Simulation summary

compound	symmetry	system	method	remark	result
monoclinic HfO2(-111) hydroxylated to 2.3 bridged and 2.3 terminal OH groups/nm²	-	O atom (bonded to C, and to 2 Hf of the surface) of intact adsorbed Cr(CO)6, surface coverage 0.76 nm⁻²	HSE06 ΔSCF on r2SCAN+rVV10 geometries	its lab check passed, but had no case like this; a bond of the surface opens; less sure, as electrons probably drifted into a level that the hole pulls down	O 1s BE (vs. E_vac of the adsorbate-free surface, one-point calibration to experiment) 536.75 eV; ΔBE(O 1s) vs. the substrate peak 1.56 eV
theta-tantalum nitride	P-6m2, hexagonal	vacancy-mediated vanadium diffusion on the Ta sublattice, path: the lowest for long-range travel within one plane	RPBE	not checked against measurements	E_mig 3.27 eV; activation volume for migration (positive when the barrier increases with pressure) 3.4 Å³; ∂Em/∂ε_biax in the (001) plane, tensile strain positive -155 meV/%; minimum strain derivative of the migration barrier over orientations, uniaxial stress along [100] (tensile strain positive) -110 meV/%; largest (most positive) strain coefficient of the migration energy among orientations, under uniaxial tension along [100] 56 meV/%
bare silicon (100) surface with p(2×2) buckled dimers	-	reaction AlMe2* → AlMe* + Me* (further dissociation; following AlMe3 → AlMe2* + Me*; the grafted Al is bonded to two Si of the surface), periodic cell with a 1.18 nm² cross section	transition-state theory on HSE06-D3(BJ)//r2SCAN+rVV10	not checked against measurements	log₁₀(k/s⁻¹) for barrier crossing at 100 °C 6.1; log₁₀(k/s⁻¹) for barrier crossing at 200 °C 7.6; log₁₀(k/s⁻¹) for barrier crossing at 300 °C 8.5; log₁₀(k/s⁻¹) for barrier crossing at 400 °C 9.1
α-cristobalite SiO2(101) with 4.9 single silanols per nm²	-	band of the Mo-O stretch of O bonded to Mo (one mode per cell) at the reacting site before the step O-MoOCl3* + NH3 → O-MoOCl2(NH2)* + HCl (earlier: MoOCl4 binds at O-H and loses Cl as HCl), 1.6 nm² cell	rev-vdW-DF2	-	⟨d⟩ of the stretching bonds 1.666 Å
amorphous mixed oxide of indium, gallium and zinc in the atomic proportions 3:2:1	-	O atom (bonded to 3 In; 3.93 Å from the defect) at an O vacancy with one H 2.0 Å away (charge -1; as H on metal; the missing O was bonded to 3 In and 1 Ga; the metals nearest to the vacant site are Ga at 1.8 Å, In at 1.8 Å, In at 2.2 Å, In at 2.4 Å and Ga at 3.8 Å)	r²SCAN	not checked against measurements; a learned potential made the glass; it may ionize in a larger cell; metals trap two of the electrons, and in HSE06 such forms are almost never as stable as charge +1; without the cell's charged background, about 0.2 eV higher per unit of positive charge; with the core hole its sign may differ	initial-state chemical shift of the O 1s binding energy from its mean in the defect-free film -0.72 eV; initial-state O 1s core-level binding energy shift relative to the same atom in the defect-free structure -0.08 eV
glassy Al2SiO5	-	reaction Al-O + H2 → Al-H + H-O of one molecule with one Al-O bond, on average for 3 bonds taken as representative	rev-vdW-DF2 on r2SCAN+rVV10 geometries	barely checked against measurements; a learned potential made the glass; probably about 0.2 eV too low, to judge by coupled cluster on molecules; the search is unsure in glasses with a metal; many such bonds gave no path; at some sites the attacked bond doesn't fully break; at some sites a higher saddle may lie on the way	transition-state energy relative to the gas-phase molecule and pristine glass 2.62 eV
reaction Cu(hfac)2(g) + 2 Zn(C2H5)2(g) → Cu(s) + 2 Zn(C2H5)(hfac)(g) + C2H4(g) + C2H6(g)	-	hfac: hexafluoroacetylacetonate	ωB97M(2) with measured sublimation enthalpies	the same calculation in ωB97M-V missed its lab check	ΔH_298K for the reaction -2.57 eV
sandwich of non-crystalline ZrO2 between TiN(001) slabs (oxygen content raised by 5.2 atoms per nm²)	-	N atom (bonded to 6 Ti at 2.12 to 2.27 Å; 2.9 Å from the defect's centre; 2.2 Å into the electrode from the electrode's outer plane) at O on N's site (in the electrode's outer plane) in a stack	LAK ΔSCF on r2SCAN geometries	atoms' shifts narrowly missed their lab check; one small model of the interface	N 1s core-level shift (CLS) referenced to the same atom in the defect-free cell 0.08 eV
bare β-Si3N4 (0001) surface	-	C atom (bonded to H, 2 C and Hf) of intact adsorbed HfCp(NMe2)3, surface coverage 0.67 nm⁻²	r2SCAN ΔSCF on r2SCAN+rVV10 geometries	not checked against measurements; the surface is metastable, as it has a lower form; partly dissociated, with a bond stretched by over 18%; at best metastable, as a reacted form is lower	initial-state part of the C 1s shift (relative to C bonded to H, 2 C and Hf in gaseous HfCp(NMe2)3) 1.07 eV
bixbyite In2O3	Ia-3	Se on O's site, net spin 1 μB at charge +5 and 0 μB at charge +4	HISS	it has rearranged away from the named sites; one charge is never the lowest (negative U); an unsure charge correction; such barriers missed their lab check, and real ones can be far lower	Eb,n (classical, CC diagram, q = +5 before capture) 1.10 eV; Marcus barrier for electron capture in charge state +5 0.83 eV
ZrSi2 (zirconium disilicide)	Cmcm, orthorhombic	free-standing (010) nanofilm (thickness 1.73 nm), 11 atomic layers thick, terminated on each side by Si 2.14 Å above the next Zr plane before relaxation, current in the [100] direction at 300 K	PBEsol + non-self-consistent spin-orbit coupling on rescaled r2SCAN geometries	not checked against measurements	width-normalized ballistic conductance at ΔEF = -0.2 eV 12.9 G₀/nm; width-normalized ballistic conductance at ΔEF = -0.1 eV 12.2 G₀/nm; width-normalized ballistic conductance at ΔEF = +0.1 eV 11.0 G₀/nm; width-normalized ballistic conductance at ΔEF = +0.2 eV 11.1 G₀/nm
amorphous indium-gallium oxide (1:1 In:Ga)	-	In atom (bonded to 5 O; to 6 O without the defect; 2.45 Å from the defect) at an O vacancy (charge +2; the missing O was bonded to 2 In and 2 Ga; nearest metals Ga at 2.0 Å, Ga at 2.1 Å, In at 2.4 Å, In at 2.5 Å and Ga at 3.2 Å)	HSE06 on r2SCAN geometries	such values missed their lab check, which had only other elements; a learned potential made the glass	QCC C_Q for In-115 -266 MHz
the sixth transition state in the aqueous cleavage of the Si-N bond of Si(CH3)(NH2)2-NHSiH3 (a cluster model of SiCN) by HF2⁻ with NH4⁺	-	3 further explicit waters, etchant at 1 mol/L, its parts already together, associative path; at this point: Si-N breaks	B3LYP-D4/C-PCM	-	silicon–nitrogen separation along the bond to the leaving group 2.542 Å; magnitude of the unstable-mode frequency 102 cm⁻¹
4H-silicon carbide	P63mc, hexagonal	complex of a vanadium-for-Si substitution and the C self-interstitial, 4H polytype, charge 0, spin 1/2, on the quasi-cubic site of Si, about Cs symmetry, nucleus: Si with 4 C at 1.86 to 1.90 Å, 2.96 Å from the atom with the most spin, mean of 2 alike	r2SCAN on HSE06 geometries	the isotropic part lacks core polarization	²⁹Si isotropic hyperfine coupling constant -31.4 MHz; ²⁹Si dipolar hyperfine coupling T (A∥ = a_iso + 2T) -2.15 MHz
amorphous mixed oxide of indium, gallium and zinc in the atomic proportions 5:1:6	-	O atom (neighbours Ga at 1.86 Å (which has 3 O), Zn at 1.96 Å (4 O), Zn at 2.02 Å (5 O), Zn at 2.03 Å (5 O); 2.9 Å from the defect) at an O vacancy (charge 0; the missing O was bonded to 1 In, 1 Ga and 2 Zn; nearest metals Ga at 1.4 Å, Zn at 1.6 Å, Zn at 1.7 Å, In at 2.7 Å and Zn at 3.3 Å), convolved with a 1 eV broadening function, energies calibrated on the observed peak of ZnO	LAK with a full core hole on r2SCAN geometries	such values missed their lab check; a learned potential made the glass	O K-edge onset energy (σ = 0.25 Mb) 532.29 eV; center of gravity of the O K-edge absorption from 528 to 548 eV 538.60 eV; location of the 1st of 2 maxima in the O K-edge absorption cross-section 536.2 eV; energy of the 2nd of 2 peaks in the O K-edge XANES 537.5 eV
reaction Sc(acac)3* → Sc(CH3C(O)CHC(CH2)O)(acac)2* + H* on Al/Sc-terminated Al3Sc(111) precovered with 3.4 C2H5 per nm²	-	2.03 nm² cell, acac: acetylacetonate	RPBE//rev-vdW-DF2	-	TS energy shift, covered minus clean surface, gas-referenced 2.34 eV
the reaction SiHCl3* → SiCl3* + H* on Si-terminated Mo3Si(110) precovered with 8.9 Si per nm²	-	1.35 nm² cell	optB88-vdW//rev-vdW-DF2	the same calculation in rev-vdW-DF2 missed its lab check on clean surfaces' barriers	transition-state energy relative to the adsorbed reactant 0.50 eV; transition-state energy relative to the gas-phase reactant -0.10 eV
the reaction SiH3CH3* → SiH2CH3* + H* on Ni-terminated δ-Ni2Si(100) (axes b < a < c) precovered with 13.4 Si per nm²	-	1.05 nm² cell	rev-vdW-DF2	the surface itself rearranges	transition-state Si–H bond length for the bond being broken 1.86 Å; abs(ν_imag) at the TS, rigid slab 215 cm⁻¹; total net Bader charge of the adsorbed species in the TS geometry -0.34 e; ZPE(TS) − ZPE(reactant state) -0.06 eV
short-circuited TiN(111)/Hf0.5Zr0.5O2(001)/TiN(111) capacitor with a polar Pca2_1 film and Ti-terminated electrodes	-	8 cation planes thick, ordered alloy, rock-salt TiN strained to fit the film, abrupt single-domain model, polarization counted from cubic fluorite, with 1 O removed for each outermost cation at its top interface, polarized toward the top interface	PBEsol on r2SCAN+rVV10 geometries	not checked against measurements; a band edge is near the Fermi level in r2SCAN+rVV10, so carriers may spill into the film	Ez in the film (+z along the out-of-plane polarization) -3.2 MV/cm
Ga3AlP4	P-43m, cubic	Ag-for-Al substitution (AgAl), chemically ordered alloy	r2SCAN with HSE06 band edges	not converged with the cell's size; may be too deep; less sure for a partly filled d or f shell; a charge may not be stable	transition level ε(0/+) measured from the VBM 0.09 eV; transition level ε(0/+) measured down from the CBM 2.19 eV
HfZrO4 (HZO)	Cmmm, orthorhombic	interstitial Pt atom (Pt(i))	DD-RSH-CAM	-	nearest-neighbor Pt-O distance (charge state +4) 1.97 Å; nearest-neighbor Pt-O distance (charge state +2) 1.98 Å; nearest-neighbor Pt-O distance (charge state 0) 1.97 Å; nearest-neighbor Pt-O distance (charge state -2) 2.28 Å; nearest-neighbor Pt-O distance (charge state -4) 2.26 Å
single Zn adatom at a close-packed step on the Ir(100) surface	-	-	transition-state theory on r2SCAN+rVV10	this method missed its lab check on barriers	jump rate per path over the step edge to the lower terrace at 25 °C 0.00014 s⁻¹; jump rate per path over the step edge to the lower terrace at 100 °C 0.30 s⁻¹; jump rate per path over the step edge to the lower terrace at 250 °C 1800 s⁻¹; jump rate per path over the step edge to the lower terrace at 400 °C 230000 s⁻¹
α-Al2O3	R-3c	interstitial Ag, net spin 0 μB at charge +1 and 1 μB at charge 0	HISS	the same atoms are lower as another defect; one charge is never the lowest (negative U); from an extrapolated curve; such values missed their lab check	relaxation energy in charge state 0, from the equilibrium geometry of charge state +1 2.13 eV; S (q = 0, from the q = +1 geometry) 54
the aqueous oxidation of the Si-Ge bond of Si(GeH3)(OH)2-GeH3 (a cluster model of SiGe) by HO2⁻	-	no further explicit waters, etchant at 1 mol/L, multistep oxidation	PBE0-D3(BJ)/SMD//B3LYP-D4	this method missed its lab check; with so few waters the separated reactants lie too high, so the etchant seems too reactive	Gibbs free energy of the reactant complex relative to the separated reactants at 25 °C -34.4 kJ mol⁻¹; free energy of TS1 (Si–O formation with H transfer) relative to the isolated reactants at 25 °C 4.8 kJ mol⁻¹; ΔG(INT) vs. separated reactants (adduct, 25 °C) -40.1 kJ mol⁻¹; ΔG(TS2) vs. separated reactants (Ge–O forming, Si–Ge and O–O breaking, H transfer, 25 °C) -27.4 kJ mol⁻¹; product-complex free energy at 25 °C, referenced to the free reactants -482.0 kJ mol⁻¹